Simulation summary

Ag3O12V4 (C2); r²SCAN; max. atomic moment 0.26 μB; μ0M 0.04 T; magnitude of the spin polarisation of the Fermi-level density of states 100 %; magnetic energy difference ΔE = E_other − EFM (lowest-energy other order) 10 meV per magnetic atom
CuHfF2 (P-4); r²SCAN; formation energy -2.48 eV per atom
Mg2O12Pd3Ti2 (C2/m); r2SCAN+U; calculated Eg (direct) 1.76 eV
BiOS (P-1); r2SCAN+rVV10; V/N 19.5 Å³/atom
As4Ba2Fe3K2P4Ru5 (P1); r²SCAN; shear modulus 34 GPa; Young modulus 86 GPa
CaGaN5Sc2Zr (P3m1); HSE; calculated energy band gap 1.85 eV
GeNi2O5Zn (R-3m); r2SCAN+U; formation energy -1.59 eV per atom
Cu2S3SeSiZn (Cm); AFQMC on cohesion (with the RPA's size correction); atomisation energy per atom calculated with AFQMC 3.80 eV per atom; fraction of the cohesive energy due to electron correlation 45 %
Ag3Co3Y (P4/nmm); r²SCAN; max. atomic moment 1.96 μB; μ0M 0.55 T; magnitude of the spin polarisation of the Fermi-level density of states 38 %; magnetic energy difference ΔE = E_other − EFM (lowest-energy other order) 67 meV per magnetic atom
Ba6Lu4O16 (P-1); r²SCAN (remark: the magnetic order is undecided); magnetization M 0.04 μB/atom
MgRu (C2); r²SCAN; calculated energy band gap 0.00 eV
Ba3Ca4O24Re8Sr (P1); HSE; magnetization M 0.00 μB/atom
Ba2Mo2N4Sn (Pmc21); r²SCAN; V/N 19.6 Å³/atom
CaH6Sr2 (P21/c); r²SCAN; V/N 13.8 Å³/atom
F4Hf (I4/mmm); r2SCAN+rVV10; magnetization M 0.00 μB/atom
Cu2SnPS4F (P21); r2SCAN+rVV10; density ρ 4.17 g/cm3; formation energy with respect to competing phases 57 meV atom⁻¹; E_coh 3.85 eV per atom
Pt2BeSi (Pmn21); r²SCAN; V/N 13.6 Å³/atom
CoCuF7Sc (P-1); r2SCAN+U; V/N 12.1 Å³/atom
AsHgNa (Pnma); r²SCAN; density ρ 7.14 g/cm3; formation energy with respect to competing phases 23 meV atom⁻¹; E_coh 1.80 eV per atom; N(EF) 0.05 per eV per atom
Ni2HfO5 (P1); r2SCAN+U; max. atomic moment 1.57 μB; μ0M 0.28 T; magnetic energy difference ΔE = E_other − EFM (lowest-energy other order) 39 meV per magnetic atom
Cu4Se5Te (Pmmn); PBEsol+DMFT at 600 K with a fixed double counting; magnetic-ion character at the poorer band edge in DMFT, set to 0 if gapless or if a wide band determines the gap 0.00 %
CoCuMgNiSe4 (P21/m); r2SCAN+rVV10; max. atomic moment 0.80 μB; μ0M 0.00 T; magnitude of the spin polarisation of the Fermi-level density of states 0.00 %
Ni3P4W (P-6m2); r2SCAN+rVV10; density ρ 7.77 g/cm3; formation energy with respect to competing phases 220 meV atom⁻¹; E_coh 4.95 eV per atom; N(EF) 0.50 per eV per atom
TaFe4Si (Cmc21); r²SCAN; magnetization M 1.45 μB/atom
F7InPd2 (C2221); r²SCAN; formation energy -1.94 eV per atom
YNbF6 (P-1); r²SCAN; formation energy -3.72 eV per atom
OS (P-1); r2SCAN+rVV10; density ρ 2.03 g/cm3; formation energy with respect to competing phases 10 meV atom⁻¹; E_coh 3.75 eV per atom
C2FLi2MnO7 (P-1); r2SCAN+U; formation energy -1.83 eV per atom
CoMn2O5 (P-1); r2SCAN+U; calculated energy band gap 1.53 eV
CrO6Ti2 (I41md); r2SCAN+U; E(lowest non-altermagnetic order) − E(lowest altermagnetic order) -46.5 meV per magnetic atom
Ni3Si2 (Cmcm); r²SCAN; density ρ 6.94 g/cm3; formation energy with respect to competing phases 3 meV atom⁻¹; E_coh 5.16 eV per atom; N(EF) 0.29 per eV per atom; vs experimental value: Ni3Si2 (orthorhombic, Cmc21): density 6.75 g/cm³
Ba3InSb4Y (Pnma); HSE; calculated Eg (direct) 0.68 eV; density ρ 5.34 g/cm3